crystal; symmetry; case; theory; near-Fermi-level density of states (DOS, window half-width ≈ 0.4 eV) [states/eV per atom]
monoclinic Pd₇ZnSb₂As₂; C2/m; point defect In_Zn, 1 in 4; PBEsol; 0.439